Simulation summary

Q: What does LAK on r2SCAN geometries give for an H atom (neighbours Zn at 1.70 Å (which has 3 O), In at 2.01 Å (5 O); nearest O at 2.73 and 2.80 Å) at an O vacancy holding two H (charge +2; as one H on metal and a hydroxyl; the missing O was bonded to 2 In and 2 Zn; nearest metals Zn at 1.9 Å, In at 2.1 Å, Zn at 2.6 Å, In at 3.0 Å and In at 3.6 Å) in amorphous In-Zn oxide (In:Zn = 1:1) (remark: such values missed their lab check, which had only other elements; a learned potential made the glass)?
A: The ²H NMR quadrupolar coupling parameter C_Q is 0.051 MHz and the quadrupole asymmetry parameter η is 0.29.

Task: estimate the LAK on r2SCAN geometries result for an H atom (of a hydroxyl; nearest O at 1.020 and 1.59 Å; its O has In at 2.26 Å (which has 5 O), In at 2.26 Å (6 O), In at 2.30 Å (5 O)) at interstitial H (charge +1; as a hydroxyl; nearest metals In at 2.6 Å, In at 2.6 Å, In at 2.6 Å, In at 2.8 Å and Zn at 2.8 Å) in indium zinc oxide (amorphous, 5 In per 1 Zn) (remark: such values missed their lab check, which had only other elements; a learned potential made the glass; includes a lasting rearrangement of the glass).
Answer: ²H NMR quadrupolar coupling parameter C_Q 0.145 MHz and quadrupole asymmetry parameter η 0.06

Q: What does LAK on r2SCAN geometries give for an H atom (neighbours Zn at 1.70 Å (which has 3 O), In at 2.15 Å (5 O); nearest O at 2.58 and 2.64 Å; H at 1.70 Å) at two interstitial H from a split H2 (charge 0; as one H on metal and a hydroxyl; the metals nearest to either H are Zn at 1.7 Å, In at 2.1 Å, In at 2.6 Å, In at 2.8 Å and In at 2.9 Å) in amorphous In-Zn oxide (In:Zn = 2:1) (remark: such values missed their lab check, which had only other elements; a learned potential made the glass)?
A: The ²H NMR quadrupolar coupling parameter C_Q is 0.034 MHz and the quadrupole asymmetry parameter η is 0.58.

Q: What does HSE06 on r2SCAN geometries give for an H atom (neighbours Ga at 1.55 Å (which has 3 O); nearest O at 2.55 and 2.60 Å) at an O vacancy holding two H (charge 0; as two H on metals; the missing O was bonded to 2 Ga and 1 Zn; nearest metals Ga at 1.8 Å, Ga at 2.4 Å, Zn at 2.6 Å, Ga at 3.0 Å and Ga at 3.6 Å) in amorphous indium gallium zinc oxide with an atomic ratio of In:Ga:Zn = 1:4:1 (remark: such values missed their lab check, which had only other elements; a learned potential made the glass; includes a lasting rearrangement of the glass)?
A: The ²H NMR quadrupolar coupling parameter C_Q is 0.080 MHz and the quadrupole asymmetry parameter η is 0.06.

Task: estimate the HSE06 on r2SCAN geometries result for an H atom (neighbours Zn at 1.58 Å (which has 3 O), In at 2.24 Å (3 O); nearest O at 2.40 and 2.73 Å) at an O vacancy with one H 3.7 Å away (charge -1; as H on metal; the missing O was bonded to 2 In and 2 Zn; the metals nearest to the vacant site are Zn at 1.8 Å, In at 2.0 Å, Zn at 2.3 Å, In at 2.7 Å and In at 3.4 Å) in amorphous indium gallium zinc oxide with an atomic ratio of In:Ga:Zn = 5:1:6 (remark: such values missed their lab check, which had only other elements; a learned potential made the glass; it may ionize in a larger cell; metals trap two of the electrons, and in HSE06 such forms are almost never as stable as charge +1).
Answer: ²H NMR quadrupolar coupling parameter C_Q 0.058 MHz and quadrupole asymmetry parameter η 0.30

Task: estimate the HSE06 on r2SCAN geometries result for an H atom (of a hydroxyl; nearest O at 0.968 and 2.18 Å; its O has Zn at 1.98 Å (which has 4 O), Ga at 2.03 Å (5 O)) at interstitial H (charge +1; as a hydroxyl; nearest metals Zn at 2.3 Å, Ga at 2.4 Å, Zn at 2.8 Å, Ga at 3.0 Å and Ga at 3.1 Å) in gallium zinc oxide (amorphous, 2 Ga per 1 Zn) (remark: such values missed their lab check, which had only other elements; a learned potential made the glass).
Answer: ²H NMR quadrupolar coupling parameter C_Q 0.295 MHz and quadrupole asymmetry parameter η 0.04

Task: estimate the LAK on r2SCAN geometries result for an H atom (of a hydroxyl; nearest O at 0.984 and 1.80 Å; its O has Ga at 1.99 Å (which has 5 O), Ga at 2.04 Å (6 O)) at interstitial H (charge -1; as a hydroxyl; nearest metals Zn at 2.4 Å, Ga at 2.4 Å, Ga at 2.5 Å, Ga at 2.7 Å and In at 2.9 Å) in amorphous indium gallium zinc oxide with an atomic ratio of In:Ga:Zn = 3:2:1 (remark: such values missed their lab check, which had only other elements; a learned potential made the glass; metals trap two of the electrons, and in HSE06 such forms are almost never as stable as charge +1; includes a lasting rearrangement of the glass).
Answer: ²H NMR quadrupolar coupling parameter C_Q 0.226 MHz and quadrupole asymmetry parameter η 0.01

Task: estimate the DFT (r2SCAN) result for an H atom (neighbours Zn at 1.65 Å (which has 3 O), Ga at 1.96 Å (3 O); nearest O at 2.52 and 2.55 Å) at an O vacancy with one H 2.1 Å away (charge -1; as H on metal; the missing O was bonded to 2 Ga and 1 Zn; the metals nearest to the vacant site are Ga at 1.4 Å, Ga at 1.4 Å, Zn at 1.9 Å, Ga at 3.8 Å and In at 3.8 Å) in amorphous InGaZnO4 of low density (5.24 g/cm³) (remark: such values missed their lab check, which had only other elements; a learned potential made the glass; metals trap two of the electrons, and in HSE06 such forms are almost never as stable as charge +1).
Answer: ²H NMR quadrupolar coupling parameter C_Q 0.041 MHz and quadrupole asymmetry parameter η 0.57